Simulation summary

Calculations on the (1 1 0) surface of Cu₄Ni₅Co (No. 123) (thickness t = 7.0 Å) with WC (remark: doubtful: it includes the strain energy of another functional's geometry) yield a surface energy of 2.69 J/m².

With HSE, we obtain for the (1 0 0) surface of HfCoFeSi₂ (No. 119) (thickness t = 5.6 Å) (remark: doubtful: it includes the strain energy of another functional's geometry) a surface energy of 2.95 J/m².